Hg2GeSe4 (Fddd), (011) surface by r2SCAN+rVV10 (remark: perhaps lowered by a distortion) => γ_surf 0.23 J m-2
GaTl2Mg5 (I4/mcm, tetragonal), (001) slab by DFT-r2SCAN => γ_surf 0.57 J m-2
OsYSi3 (I4mm, tetragonal), (100) slab by DFT-PBEsol => γ_surf 1.59 J m-2
Sn2Au2MgLu (P-4m2, tetragonal), (210) slab by DFT-r2SCAN => γ_surf 1.19 J m-2
ZrNb5C5 (C2/m), (101) surface by DFT-r2SCAN => γ_surf 1.89 J m-2
SnGeSi2 (I-42d), (101) surface by DFT-r2SCAN => γ_surf 1.20 J m-2
Os4Mg2Si5 (Ibam, orthorhombic), (010) slab by DFT-r2SCAN (remark: perhaps lowered by a distortion) => γ_surf 1.36 J m-2
AuLa5Te4 (I4/mmm, tetragonal), (001) slab by DFT-r2SCAN => γ_surf 0.44 J m-2
Nb12HfO29 (I-4m2, tetragonal), (101) slab by DFT-r2SCAN => γ_surf 0.96 J m-2
MgAg2SiS4 (I-4, tetragonal), (121) slab by r2SCAN+rVV10 => γ_surf 0.65 J m-2
Mg2TiB6 (Pbam), (231) surface by DFT-r2SCAN => γ_surf 2.05 J m-2
Nb13ZrN (P4/nmm, tetragonal), (001) slab by DFT-r2SCAN => γ_surf 1.79 J m-2
ZnCdSrSb2 (P3m1, trigonal), (01-11) slab by DFT-r2SCAN => γ_surf 0.30 J m-2
chalcopyrite AgTlTe2, (105) slab by r2SCAN+rVV10 (remark: perhaps lowered by a distortion) => γ_surf 0.39 J m-2
TiPt2O6 (Pmn2_1, orthorhombic), (010) slab by r2SCAN+U => γ_surf 1.13 J m-2
BiPb3InHg (P-6, hexagonal), (12-30) slab by DFT (LDA) => γ_surf 0.44 J m-2
Li2Sn2S3 (C2/m), (20-1) surface by r2SCAN+rVV10 => γ_surf 0.34 J m-2
TiV2B4 (Immm), (101) surface by DFT-r2SCAN => γ_surf 3.43 J m-2
GaBCH3F3 (P-3m1, trigonal), (20-21) slab by r2SCAN+D4 (remark: perhaps lowered by a distortion) => γ_surf 0.06 J m-2
NbBi2NaO6 (Pa-3, cubic), (210) slab by r2SCAN+U => γ_surf 0.70 J m-2
SnCd2SiAs4 (I-4, tetragonal), (110) slab by r2SCAN+rVV10 => γ_surf 0.73 J m-2
BiPb4In (Amm2, orthorhombic), (102) slab by DFT-r2SCAN => γ_surf 0.29 J m-2
Hg4MgEr3 (Im-3m, cubic), (111) slab by DFT (LDA) => γ_surf 1.28 J m-2
AgSi2P3 (Cmc2_1, orthorhombic), (010) slab by r2SCAN+rVV10 => γ_surf 0.82 J m-2